r²SCAN+SOC predicts that Ca5Sn3H in Fmmm has an average DOS within approximately ±0.4 eV of the Fermi level of 0.443 states/eV per atom. HSE predicts that Na on the Ta site (3-fold site) in Ta4AlC3 MAX phase (3.12% Na) has an average DOS within approximately ±0.4 eV of the Fermi level of 0.217 states/eV per atom. r²SCAN+rVV10 gives a neutral Al-on-Au antisite (next to 4 Al, 6 Au, 3 Mg and 1 Sc) in MgScAu4Al2 in R-3m (32-atom cell) an average DOS within approximately ±0.4 eV of the Fermi level of 0.351 states/eV per atom. HSE predicts that S on the O site in Sc9In3O2 in P-3m1 (1 in 4) has an average DOS within approximately ±0.4 eV of the Fermi level of 0.736 states/eV per atom. HSE predicts that In on the Mg site in SrMg2Cu2Sn2 in R-3m (1 in 8) (remark: doubtful: this method may have relaxed the cell to another structure than the given one) has an average DOS within approximately ±0.4 eV of the Fermi level of 0.195 states/eV per atom. HSE06+D3(BJ) predicts that Ta2Mo2S5Se3 in P3m1 has an average DOS within approximately ±0.4 eV of the Fermi level of 0.301 states/eV per atom. MS0 predicts that Ge substituting for Si in YPt2Si in Pnma (1 in 8) has an average DOS within approximately ±0.4 eV of the Fermi level of 0.360 states/eV per atom. r²SCAN+SOC predicts that neutral antisite Zn on the Au sublattice (site 5 of 5) in Au12AgZn3 in P4/mmm (32-atom cell) has an average DOS within approximately ±0.4 eV of the Fermi level of 0.292 states/eV per atom. optB88-vdW predicts that Mn on the Ru site (site 3 of 3) in Ru6RhAl7 in P4/mmm (8.33% Mn) has an average DOS within approximately ±0.4 eV of the Fermi level of 0.658 states/eV per atom, a degree of spin polarisation around E_F of -10.26 %, a total spin moment m_s of the cell of 2.945 Bohr magnetons and a maximum local spin moment of 2.609 Bohr magnetons. r²SCAN predicts that Br on the Te site (site 2 of 2) in ScTe in P63/mmc (1 in 16) has an average DOS within approximately ±0.4 eV of the Fermi level of 0.694 states/eV per atom. HSE predicts that Al on the Sn site (site 2 of 3) in Ir5Sn7 in I4mm (1 in 21) has an average DOS within approximately ±0.4 eV of the Fermi level of 0.310 states/eV per atom. r²SCAN gives Ge on the Si site (next to 2 Pd, 4 Pt and 2 Si) in PtPdSi2 in Pmc21 (12.5% Ge) an average DOS within approximately ±0.4 eV of the Fermi level of 0.251 states/eV per atom. GGA-PBEsol gives a neutral vacant Sc site in ScRhNi4 in F-43m (24-atom cell) an average DOS within approximately ±0.4 eV of the Fermi level of 1.673 states/eV per atom, a degree of spin polarisation around E_F of -31.69 %, a total spin moment m_s of the cell of 9.186 Bohr magnetons and a maximum local spin moment of 0.504 Bohr magnetons. BEEF-vdW gives a neutral P vacancy in Y6GeP2Se3 in P-1 (36-atom cell) an average DOS within approximately ±0.4 eV of the Fermi level of 0.334 states/eV per atom. HSE gives Ta on the vanadium site in V2GaC in P63/mmc (25% Ta) an average DOS within approximately ±0.4 eV of the Fermi level of 0.398 states/eV per atom. LDA (VWN) predicts that Ga substituting for Zr in AlB2-type ZrB2 in P6/mmm (1 in 8) has an average DOS within approximately ±0.4 eV of the Fermi level of 0.111 states/eV per atom. BEEF-vdW predicts that TiTaO4 in Cmm2 has an average DOS within approximately ±0.4 eV of the Fermi level of 0.374 states/eV per atom, a degree of spin polarisation around E_F of 60.21 % and a maximum local spin moment of 0.827 Bohr magnetons. r²SCAN+rVV10 gives a neutral Ni-on-Al antisite in UNi4Al in F-43m (24-atom cell) an average DOS within approximately ±0.4 eV of the Fermi level of 1.222 states/eV per atom. GGA-PBEsol gives Au2Ag in Pnma an average DOS within approximately ±0.4 eV of the Fermi level of 0.273 states/eV per atom. r²SCAN gives Pd on the Pt site (4-fold site) in Ca2Pt3AlSi4 in C222 (1 in 9) an average DOS within approximately ±0.4 eV of the Fermi level of 0.329 states/eV per atom. r²SCAN+SOC predicts that neutral antisite Zn on the Bi sublattice in CuZnBi in F-43m (24-atom cell) has an average DOS within approximately ±0.4 eV of the Fermi level of 0.302 states/eV per atom. GGA-PBEsol gives neutral antisite Mo on the Ta sublattice (site 1 of 2) in Ta2MoAlN2 in P4/nmm (48-atom cell) an average DOS within approximately ±0.4 eV of the Fermi level of 0.333 states/eV per atom. GGA-PBEsol gives P on the B site in W3B2 in P4/mbm (1 in 12) an average DOS within approximately ±0.4 eV of the Fermi level of 0.467 states/eV per atom. rSCAN gives a neutral vacant Al site in TiAl2 in I4/mmm (27-atom cell) an average DOS within approximately ±0.4 eV of the Fermi level of 0.632 states/eV per atom.